{"compound": "rock-salt LaS", "space_group": "#225", "method": "AM05", "B0 [GPa]": 88, "measured": "bulk modulus = 89 GPa"}
{"compound": "Pd2KAs2", "space_group": "#123", "method": "PET-OMat-S (machine-learned potential)", "B0 [GPa]": 59}
{"compound": "TaScBa2O6", "space_group": "#123", "method": "PBEsol", "B0 [GPa]": 160}
{"compound": "Al4Ni3", "space_group": "#8", "method": "MEAM (force field)", "remark": "doubtful: it relaxed to a cell whose proportions differ from the given one's by over 8%", "B0 [GPa]": 120}
{"compound": "Rh", "space_group": "#225", "method": "GFN1-xTB (tight binding)", "B0 [GPa]": 194, "measured": "bulk modulus = 271.96 GPa"}
{"compound": "Mg2AsCl", "space_group": "R3m", "method": "PBE+D3(BJ)", "B0 [GPa]": 30}
{"compound": "Zn5S4Te", "space_group": "#160", "method": "PET-MAD-S 1.6 (machine-learned potential)", "B0 [GPa]": 67}
{"compound": "SnSi5", "space_group": "Imm2", "method": "GFN1-xTB (tight binding)", "B0 [GPa]": 84}